First-principles data

| Crystal | Space group | Theory | Result |
|---|---|---|---|
| Mg-Ni-In compound Mg4NiIn | Immm | r²SCAN | reflectivity (450 nm) 74 %; reflectivity (550 nm) 73 %; reflectivity (633 nm) 74 %; reflectivity (650 nm) 74 % |
| Ba-Ir-Ga compound BaIrGa | P4/nmm | r²SCAN+rVV10 | Ba 5d contribution to N(E_F) in states per eV per Ba atom 0.13; Ir 5d contribution to N(E_F) in states per eV per Ir atom 0.048; Ga 4s contribution to N(E_F) in states per eV per Ga atom 0.002; Ga 4p contribution to N(E_F) in states per eV per Ga atom 0.054 |
| palladium platinum antimonide Pd2PtSb | P4/mmm | r²SCAN | Pd–Pd nearest-neighbor distance 2.84 Å; minimum Pt–Sb interatomic distance 2.84 Å |
| VCl5 | P-1 | r²SCAN+rVV10 | B_0 15 GPa |
| C12H12O6P2Pb | C2/c | r²SCAN+rVV10 | average volume per atom 10.4 Å³ per atom |
| magnesium gallium aluminum telluride MgGaAlTe4 | I-4 | r²SCAN+rVV10 | computed minimum direct band gap with spin-orbit coupling 2.05 eV |
| rhodium tin boride Rh7Sn3B2 | Cmmm | r²SCAN | E_f -0.39 eV per atom |
| C2Mn4SiZn | P-6m2 | r²SCAN | Mn 3d contribution to N(E_F) in states per eV per Mn atom 0.17; Zn 3d contribution to N(E_F) in states per eV per Zn atom 0.004; Si 3p contribution to N(E_F) in states per eV per Si atom 0.059; C 2p contribution to N(E_F) in states per eV per C atom 0.022 |
| cesium lithium cerium fluoride Cs2LiCeF6 | Fm-3m | r²SCAN+U | net magnetization 0.10 μB/atom |
| Pd-Zn compound Pd3Zn | I4/mmm | r²SCAN | L* (CIELAB colour) 83; CIELAB red-green coordinate a* 0.00; CIELAB yellow-blue coordinate b* 3; chroma (C*_ab) 3 |
| Rh-Ir-Pd compound Rh3Ir2Pd | P4/mmm | r²SCAN | stiffness matrix element C11 527 GPa; stiffness matrix element C12 146 GPa; stiffness matrix element C13 202 GPa; stiffness matrix element C33 424 GPa; stiffness matrix element C44 169 GPa; stiffness matrix element C66 129 GPa |
| thallium cerium zirconium selenide Tl3Ce3ZrSe8 | R-3m | r²SCAN+rVV10 shifted to the HSE06 gap | index of refraction at 589 nm for light polarized perpendicular to the c-axis 2.75; refractive index at 589 nm for light polarized along c 2.82 |
| Ba-Ca-Cu compound BaCaCu10 | Pmmm | r²SCAN | mean Bader charge on barium atoms 1.15 e; mean Bader charge on calcium atoms 1.40 e; mean Bader charge on copper atoms -0.26 e |
| copper fluoride Cu2F3 | C2/c | r²SCAN | net magnetization 0.20 μB/atom |
| Pd-Pt-Au compound PdPt2Au9 | P4/mmm | r²SCAN | D(E_F) with spin-orbit interaction 0.39 per eV per atom |
| C10H8N2O | P-1 | r²SCAN+rVV10 | stiffness matrix element C44 5.0 GPa; stiffness matrix element C55 3.6 GPa; stiffness matrix element C66 2.4 GPa; stiffness matrix element C14 -0.2 GPa; stiffness matrix element C15 -0.8 GPa; stiffness matrix element C16 -2.0 GPa |